PBEsol run on Sn2AgSe3 [Immm] finished: N(E) within ~0.2 eV of EF = 0.342 states/eV per atom, Hill-averaged shear modulus GH = 23.70 GPa, VRH Young's modulus = 63.52 GPa, isotropic Poisson ratio (VRH) = 0.340, vL (polycrystal) = 3.783 km/s, vt (polycrystal) = 1.862 km/s